Calculated properties

LDA gives a sheet of Zr4S7Se (Cm) (2 layers) a calculated smallest direct gap of 0.839 eV.